crystal, symmetry, method, result
Ta6W2Mo, C2/m, DFT (r2SCAN), mean Ta Bader volume 16.5 Å^3; mean W Bader volume 19.3 Å^3; mean Mo Bader volume 17.0 Å^3
Mg6AuIn2, P-62m, DFT (r2SCAN), mean Mg Bader volume 8.0 Å^3; mean Au Bader volume 48.2 Å^3; mean In Bader volume 48.6 Å^3
Y2Pt4Zn3Al, P-4m2, DFT (r2SCAN), mean Y Bader volume 15.5 Å^3; mean Pt Bader volume 25.7 Å^3; mean Zn Bader volume 13.2 Å^3; mean Al Bader volume 7.3 Å^3
Ca2Cu3AuGa4, P-4m2, DFT (r2SCAN), mean Ca Bader volume 13.9 Å^3; mean Cu Bader volume 17.8 Å^3; mean Au Bader volume 25.0 Å^3; mean Ga Bader volume 18.6 Å^3
Tl8HfMo6O24, C2/m, DFT (r2SCAN), mean Tl Bader volume 28.3 Å^3; mean Hf Bader volume 10.1 Å^3; mean Mo Bader volume 11.1 Å^3; mean O Bader volume 16.7 Å^3
spinel ZnCo2O4, -, r2SCAN+U, mean Zn Bader volume 10.2 Å^3; mean Co Bader volume 7.2 Å^3; mean O Bader volume 10.3 Å^3
Sc3Zr2Zn3, Immm, DFT (r2SCAN), mean Sc Bader volume 12.7 Å^3; mean Zr Bader volume 23.5 Å^3; mean Zn Bader volume 24.4 Å^3
VRh8Ga2, C2/m, DFT (r2SCAN), mean V Bader volume 9.0 Å^3; mean Rh Bader volume 14.9 Å^3; mean Ga Bader volume 11.3 Å^3
Ag2Au3In, Pmmn, DFT (r2SCAN), mean Ag Bader volume 16.8 Å^3; mean Au Bader volume 19.4 Å^3; mean In Bader volume 16.5 Å^3
SmZn12, I4/mmm, DFT (r2SCAN), mean Sm Bader volume 18.9 Å^3; mean Zn Bader volume 14.9 Å^3
Hf2CoSn2, C2/m, DFT (r2SCAN), mean Hf Bader volume 16.1 Å^3; mean Co Bader volume 16.7 Å^3; mean Sn Bader volume 24.6 Å^3
C14H16CdN2O6, P2_1/c, r2SCAN+rVV10, mean N Bader volume 14.3 Å^3; mean H Bader volume 5.2 Å^3; mean Cd Bader volume 14.6 Å^3; mean C Bader volume 9.3 Å^3; mean O Bader volume 17.0 Å^3
Sc10C3Bi4, I4/mmm, DFT (r2SCAN), mean Sc Bader volume 12.1 Å^3; mean C Bader volume 17.8 Å^3; mean Bi Bader volume 42.1 Å^3
CrB-type HfAl, -, DFT (r2SCAN), mean Hf Bader volume 17.7 Å^3; mean Al Bader volume 19.8 Å^3
KTlSeO3, P-3m1, DFT (r2SCAN), mean K Bader volume 18.6 Å^3; mean Tl Bader volume 30.1 Å^3; mean Se Bader volume 18.5 Å^3; mean O Bader volume 16.7 Å^3
ordered ScHf2.5Zr2.5, C2/m, DFT (r2SCAN), mean Sc Bader volume 13.4 Å^3; mean Hf Bader volume 26.4 Å^3; mean Zr Bader volume 23.6 Å^3